HSE06 hybrid DFT predicts that a near-interface Ga vacancy, Al2O3 on As-terminated (001) In0.5Ga0.5As (distance 2.4 Å into In0.5Ga0.5As from interface 2, As-terminated (001) lower face of In0.5Ga0.5As meeting Al2O3, site coordinated by 4 As) (remark: one site in one model; one charge is only metastable; the defect moves or rebonds away from this site; not converged with the cell's size; this method missed its lab check) has a transition level above valence band of In0.5Ga0.5As (+1/-1) of 0.82 eV, a transition level below conduction band of In0.5Ga0.5As (+1/-1) of -0.30 eV, a transition level above valence band of amorphous Al2O3 (+1/-1) of 4.40 eV, a transition level below conduction band of amorphous Al2O3 (+1/-1) of 1.04 eV, a transition level above valence band of In0.5Ga0.5As (-1/-2) of 1.48 eV and a transition level below conduction band of In0.5Ga0.5As (-1/-2) of -0.96 eV.